Simulation summary

[r2SCAN+rVV10] In2FeTeSe3 (#1), at 300 K: heat-carrier mean free path (median) = 57 nm, median speed of heat-carrying phonons = 1.8 km s⁻¹, median relaxation time τ of the heat carriers = 31 ps
[r2SCAN] In2TeO6 (#150), at 600 K: heat-carrier mean free path (median) = 43 nm, median speed of heat-carrying phonons = 3.0 km s⁻¹, median relaxation time τ of the heat carriers = 11 ps
[r2SCAN] InScAg2O4 (#164), at 600 K: heat-carrier mean free path (median) = 27 nm, median speed of heat-carrying phonons = 3.2 km s⁻¹, median relaxation time τ of the heat carriers = 8.3 ps
[r2SCAN] ScSrAsH2 (#63), at 300 K: heat-carrier mean free path (median) = 32 nm, median speed of heat-carrying phonons = 2.7 km s⁻¹, median relaxation time τ of the heat carriers = 13 ps
[r2SCAN+U] VCrIn2O6 (#146), at 600 K: heat-carrier mean free path (median) = 30 nm, median speed of heat-carrying phonons = 3.3 km s⁻¹, median relaxation time τ of the heat carriers = 7.0 ps
[r2SCAN] Ho2O2(CN2) (P-3m1), at 300 K: heat-carrier mean free path (median) = 31 nm, median speed of heat-carrying phonons = 2.7 km s⁻¹, median relaxation time τ of the heat carriers = 11 ps
[r2SCAN+U] NiLiPO4 (#63), at 300 K: heat-carrier mean free path (median) = 29 nm, median speed of heat-carrying phonons = 3.9 km s⁻¹, median relaxation time τ of the heat carriers = 6.7 ps
[r2SCAN] Ga2ZnO4 spinel, at 600 K: heat-carrier mean free path (median) = 75 nm, median speed of heat-carrying phonons = 3.7 km s⁻¹, median relaxation time τ of the heat carriers = 18 ps
[r2SCAN] B2AsP (#115), at 600 K: heat-carrier mean free path (median) = 280 nm, median speed of heat-carrying phonons = 4.6 km s⁻¹, median relaxation time τ of the heat carriers = 61 ps
[r2SCAN] Cr5MgS8 (#119), at 300 K: heat-carrier mean free path (median) = 100 nm, median speed of heat-carrying phonons = 3.2 km s⁻¹, median relaxation time τ of the heat carriers = 30 ps
[r2SCAN] RhNbGe (#216), at 300 K: heat-carrier mean free path (median) = 70 nm, median speed of heat-carrying phonons = 2.8 km s⁻¹, median relaxation time τ of the heat carriers = 19 ps
[r2SCAN] BiAu3O6 (C2/m), at 600 K: heat-carrier mean free path (median) = 5.5 nm, median speed of heat-carrying phonons = 2.2 km s⁻¹, median relaxation time τ of the heat carriers = 2.7 ps
[r2SCAN+rVV10] ordered CdTe0.5Se0.5 (#122), at 300 K: heat-carrier mean free path (median) = 160 nm, median speed of heat-carrying phonons = 1.7 km s⁻¹, median relaxation time τ of the heat carriers = 100 ps
[r2SCAN] Cu2BaO4 (#88), at 600 K: heat-carrier mean free path (median) = 22 nm, median speed of heat-carrying phonons = 2.6 km s⁻¹, median relaxation time τ of the heat carriers = 7.7 ps
[r2SCAN+U] Sr2NiMoO6 (I4/m), at 600 K: heat-carrier mean free path (median) = 1.1 nm, median speed of heat-carrying phonons = 2.4 km s⁻¹, median relaxation time τ of the heat carriers = 0.56 ps
[r2SCAN] AlScSr2S5 (#36), at 300 K: heat-carrier mean free path (median) = 20 nm, median speed of heat-carrying phonons = 2.4 km s⁻¹, median relaxation time τ of the heat carriers = 8.1 ps
[r2SCAN+rVV10] black P (Cmce), at 300 K: heat-carrier mean free path (median) = 100 nm, median speed of heat-carrying phonons = 3.4 km s⁻¹, median relaxation time τ of the heat carriers = 23 ps
[r2SCAN] Zn2GeSiAs4 (I-42m), at 600 K: heat-carrier mean free path (median) = 100 nm, median speed of heat-carrying phonons = 2.6 km s⁻¹, median relaxation time τ of the heat carriers = 37 ps
[r2SCAN] In2Zn5Ba3O11 (#216), at 600 K: heat-carrier mean free path (median) = 32 nm, median speed of heat-carrying phonons = 2.4 km s⁻¹, median relaxation time τ of the heat carriers = 9.0 ps
[r2SCAN+U] CoMgF4 (#109), at 600 K: heat-carrier mean free path (median) = 9.2 nm, median speed of heat-carrying phonons = 3.2 km s⁻¹, median relaxation time τ of the heat carriers = 2.5 ps
[r2SCAN] ZrO2 (#62), at 300 K: heat-carrier mean free path (median) = 36 nm, median speed of heat-carrying phonons = 3.8 km s⁻¹, median relaxation time τ of the heat carriers = 8.3 ps
[r2SCAN+rVV10] NiS2C2N2 (#12), at 300 K: heat-carrier mean free path (median) = 35 nm, median speed of heat-carrying phonons = 3.4 km s⁻¹, median relaxation time τ of the heat carriers = 7.8 ps
[r2SCAN+U] FeB2O4 (#2), at 300 K: heat-carrier mean free path (median) = 26 nm, median speed of heat-carrying phonons = 4.3 km s⁻¹, median relaxation time τ of the heat carriers = 5.6 ps
[r2SCAN] ordered Ga0.75Al0.25N (#215), at 600 K: heat-carrier mean free path (median) = 120 nm, median speed of heat-carrying phonons = 4.3 km s⁻¹, median relaxation time τ of the heat carriers = 26 ps